{"formula": "ordered Ti3Te0.5Se0.5", "sg": "Pm-3", "xc": "LDA+SOC", "remark": "doubtful: it includes the strain energy of another functional's geometry", "energy of mixing from Ti3Te and Ti3Se in the Pm-3n structure [meV/atom]": 17.48}